{"formula": "C9H14Br2O2", "sg": "P-1", "xc": "r2SCAN+rVV10", "11 component of the elastic stiffness tensor in Voigt notation [GPa]": 20.8, "12 component of the elastic stiffness tensor in Voigt notation [GPa]": 6.0, "13 component of the elastic stiffness tensor in Voigt notation [GPa]": 7.7, "22 component of the elastic stiffness tensor in Voigt notation [GPa]": 20.1, "23 component of the elastic stiffness tensor in Voigt notation [GPa]": 6.6, "33 component of the elastic stiffness tensor in Voigt notation [GPa]": 21.4}
{"formula": "ScAlO3 (scandium orthoaluminate)", "sg": "R-3", "xc": "r2SCAN", "15 component of the elastic stiffness tensor in Voigt notation [GPa]": 35.0}
{"formula": "rock-salt TlCl", "sg": "Fm-3m", "xc": "r2SCAN+rVV10", "11 component of the elastic stiffness tensor in Voigt notation [GPa]": 56.3, "12 component of the elastic stiffness tensor in Voigt notation [GPa]": 9.1, "44 component of the elastic stiffness tensor in Voigt notation [GPa]": 1.8}
{"formula": "Ag3Al4", "sg": "C2/m", "xc": "r2SCAN", "44 component of the elastic stiffness tensor in Voigt notation [GPa]": 40.2, "55 component of the elastic stiffness tensor in Voigt notation [GPa]": 47.6, "66 component of the elastic stiffness tensor in Voigt notation [GPa]": 18.7, "15 component of the elastic stiffness tensor in Voigt notation [GPa]": 13.3, "25 component of the elastic stiffness tensor in Voigt notation [GPa]": -3.0, "35 component of the elastic stiffness tensor in Voigt notation [GPa]": 17.0}
{"formula": "NaGaGe", "sg": "P63/mmc", "xc": "r2SCAN", "11 component of the elastic stiffness tensor in Voigt notation [GPa]": 141, "12 component of the elastic stiffness tensor in Voigt notation [GPa]": 37.3, "13 component of the elastic stiffness tensor in Voigt notation [GPa]": 4.7, "33 component of the elastic stiffness tensor in Voigt notation [GPa]": 36.5, "44 component of the elastic stiffness tensor in Voigt notation [GPa]": 10.1}
{"formula": "La2Y3Ga4", "sg": "P21/c", "xc": "r2SCAN", "46 component of the elastic stiffness tensor in Voigt notation [GPa]": -5.4}
{"formula": "BaCu2(PO4)2", "sg": "P-1", "xc": "r2SCAN", "45 component of the elastic stiffness tensor in Voigt notation [GPa]": 3.3, "46 component of the elastic stiffness tensor in Voigt notation [GPa]": 6.1, "56 component of the elastic stiffness tensor in Voigt notation [GPa]": 4.6}
{"formula": "Ba2Gd2Si4O13", "sg": "C2/c", "xc": "r2SCAN", "11 component of the elastic stiffness tensor in Voigt notation [GPa]": 174, "12 component of the elastic stiffness tensor in Voigt notation [GPa]": 49.7, "13 component of the elastic stiffness tensor in Voigt notation [GPa]": 58.2, "22 component of the elastic stiffness tensor in Voigt notation [GPa]": 137, "23 component of the elastic stiffness tensor in Voigt notation [GPa]": 70.3, "33 component of the elastic stiffness tensor in Voigt notation [GPa]": 149}
{"formula": "Ba2InMoO6", "sg": "I4/mmm", "xc": "r2SCAN+U", "11 component of the elastic stiffness tensor in Voigt notation [GPa]": 270, "12 component of the elastic stiffness tensor in Voigt notation [GPa]": 99.4, "13 component of the elastic stiffness tensor in Voigt notation [GPa]": 93.4, "33 component of the elastic stiffness tensor in Voigt notation [GPa]": 279, "44 component of the elastic stiffness tensor in Voigt notation [GPa]": 72.9, "66 component of the elastic stiffness tensor in Voigt notation [GPa]": 87.5}
{"formula": "SrB2S4", "sg": "Cc", "xc": "r2SCAN", "46 component of the elastic stiffness tensor in Voigt notation [GPa]": -1.8}
{"formula": "Sr2ZnRuO5", "sg": "Cmc21", "xc": "r2SCAN", "11 component of the elastic stiffness tensor in Voigt notation [GPa]": 256, "12 component of the elastic stiffness tensor in Voigt notation [GPa]": 51.8, "13 component of the elastic stiffness tensor in Voigt notation [GPa]": 55.1, "22 component of the elastic stiffness tensor in Voigt notation [GPa]": 123, "23 component of the elastic stiffness tensor in Voigt notation [GPa]": 77.4, "33 component of the elastic stiffness tensor in Voigt notation [GPa]": 125}
{"formula": "TiMn5Co6", "sg": "Immm", "xc": "r2SCAN", "44 component of the elastic stiffness tensor in Voigt notation [GPa]": 129, "55 component of the elastic stiffness tensor in Voigt notation [GPa]": 81.3, "66 component of the elastic stiffness tensor in Voigt notation [GPa]": 133}
{"formula": "Zr2Ti3Sn4", "sg": "P21/c", "xc": "r2SCAN", "11 component of the elastic stiffness tensor in Voigt notation [GPa]": 199, "12 component of the elastic stiffness tensor in Voigt notation [GPa]": 73.3, "13 component of the elastic stiffness tensor in Voigt notation [GPa]": 61.2, "22 component of the elastic stiffness tensor in Voigt notation [GPa]": 201, "23 component of the elastic stiffness tensor in Voigt notation [GPa]": 62.6, "33 component of the elastic stiffness tensor in Voigt notation [GPa]": 223}
{"formula": "florenskyite (TiFeP)", "xc": "r2SCAN", "11 component of the elastic stiffness tensor in Voigt notation [GPa]": 319, "12 component of the elastic stiffness tensor in Voigt notation [GPa]": 141, "13 component of the elastic stiffness tensor in Voigt notation [GPa]": 71.7, "22 component of the elastic stiffness tensor in Voigt notation [GPa]": 284, "23 component of the elastic stiffness tensor in Voigt notation [GPa]": 103, "33 component of the elastic stiffness tensor in Voigt notation [GPa]": 281}
{"formula": "Sr6RhAu", "sg": "C2/m", "xc": "r2SCAN+rVV10", "44 component of the elastic stiffness tensor in Voigt notation [GPa]": 7.3, "55 component of the elastic stiffness tensor in Voigt notation [GPa]": 14.7, "66 component of the elastic stiffness tensor in Voigt notation [GPa]": 7.1, "15 component of the elastic stiffness tensor in Voigt notation [GPa]": -5.0, "25 component of the elastic stiffness tensor in Voigt notation [GPa]": 1.8, "35 component of the elastic stiffness tensor in Voigt notation [GPa]": -2.9}
{"formula": "Nb6Fe7 μ phase", "xc": "r2SCAN", "11 component of the elastic stiffness tensor in Voigt notation [GPa]": 316, "12 component of the elastic stiffness tensor in Voigt notation [GPa]": 116, "13 component of the elastic stiffness tensor in Voigt notation [GPa]": 101, "33 component of the elastic stiffness tensor in Voigt notation [GPa]": 307, "44 component of the elastic stiffness tensor in Voigt notation [GPa]": 76.1, "14 component of the elastic stiffness tensor in Voigt notation [GPa]": 5.2}